- CsHF (space group C2/m), uniaxial [100] strain of +0.75%: DFT (PBEsol) (remark: without LO-TO splitting) highest phonon wavenumber at q = 0 (without LO–TO splitting) 4004 cm^-1
- LiBiCl6 (space group P312): MS2 theoretical bandgap energy 0.84 eV
- Mg4SSeTe2 (space group P3m1): DFT (PBEsol) directionally averaged hole effective mass (harmonic mean) 0.505 m0, Voigt–Reuss–Hill shear modulus 12.44 GPa, polycrystalline Young's modulus (Hill) 33.97 GPa, elastic constant C11 60.75 GPa, elastic constant C12 34.61 GPa
- CaCu₂SiS₄ (space group I-42m), constrained to the SrCu₂SiS₄ lattice: HISS theoretical smallest direct gap 3.125 eV
- Ca₃SiO₅ (space group P-43m): rigid-ion Morse (force field) Voigt–Reuss–Hill shear modulus 34.81 GPa, polycrystalline Young's modulus (Hill) 93.63 GPa, elastic constant C11 126.3 GPa, elastic constant C12 87.59 GPa, elastic constant C44 51.58 GPa, highest zone-center phonon frequency of the computed cell 948.6 cm^-1 [measured: Ca3SiO5 (phase not stated): Young's modulus 135 GPa]
- H2AlI5 (space group P1): PET-OMat-S+D3(BJ) (machine-learned potential) wavenumber of the lowest-lying optical phonon at the Brillouin zone centre (negative if imaginary) 30.52 cm^-1
- Sc₂Co₃PtAg₂ (space group Fmmm): r2SCAN meta-GGA density ρ 9.319 g/cc, ⟨dNN⟩ 2.767 angstrom, a-axis lattice constant 7.801 angstrom, cell length b 7.850 angstrom, lattice constant c 7.886 angstrom, average distance from Pt to its 12 nearest neighbors 2.774 angstrom
- cubic perovskite BaSiO₃ (space group Pm-3m): DFT (PBEsol) atomic volume 10.8 Å^3/atom
- TiRu₂RhAl₂ (space group Cmmm), uniaxial [010] strain of -1.2%: DFT (PBEsol) (remark: without LO-TO splitting) highest phonon wavenumber at q = 0 (without LO–TO splitting) 361 cm^-1
- YCuSi (space group P-62m): r2SCAN meta-GGA DOS within ~0.2 eV of EF 0.138 states/eV per atom
- TaWV2C4 (space group P2/m): OFR2 atomic volume 9.9 Å^3/atom
- Na₂SnTeO₆ (space group R-3): r2SCAN meta-GGA electron effective mass 0.47 m0
- MnCo₃Ni (space group Cm): HISS (remark: doubtful: the cell isn't fully relaxed) atomic volume 12.9 Å^3/atom
- Zn₆SnO₈ (space group Fm-3m): PET-OMAD-S (machine-learned potential) wavenumber of the lowest-lying optical phonon at the Brillouin zone centre (negative if imaginary) 60.61 cm^-1
- Al₂O₃ (space group Pnma): HISS (remark: doubtful: the cells may differ in a second way, such as a distortion that only some of them made, so their differences needn't come from the stated change) theoretical bandgap energy 6.42 eV [measured: Al2O3 (phase not stated): band gap 8.8 eV]
- Mo₂BP (space group P6₃/mmc): PET-OMAD-S (machine-learned potential) bulk modulus B0 226 GPa
- KTlS₃ (space group Cmc2₁), [001], [010] shear strain component = +2.25%: DFT-LDA theoretical smallest direct gap 0.642 eV
- MgZn₂Sn₂Se₅ (space group R3m): HSE06 hybrid DFT DOS within ~0.2 eV of EF 0.048 states/eV per atom
- NaLiMgTe2 (space group P3m1): PBEsol+D3(BJ) theoretical smallest direct gap 2.036 eV
- Au4AgSn3 (space group Pmm2), +2% uniaxial strain along [001], other dimensions held: PBEsol+D3(BJ) theoretical bandgap energy 0.00 eV
- BaCuZn3 (space group I4mm): DFT (PBEsol) wavenumber of the lowest-lying optical phonon at the Brillouin zone centre (negative if imaginary) 69.57 cm^-1
- Ga₃AlP₂Bi₂ (space group Amm2): PET-OMat-S (machine-learned potential) atomic volume 26.7 Å^3/atom
- Pd₃PtAg₂S₆ (space group P-3m1): DFT (PBEsol) (remark: without LO-TO splitting) highest phonon wavenumber at q = 0 (without LO–TO splitting) 349 cm^-1
- Nb₇Pt (space group I4/mmm): r2SCAN meta-GGA atomic volume 17.5 Å^3/atom